When Fe3Al (Fm-3m) (-2.4% uniaxial strain along [111]) is calculated with PBEsol+DMFT, the computed bandgap energy is 0.00 eV. In the lab, unstrained Fe3Al (Fm-3m) shows a band gap of 0 eV (metallic, no gap).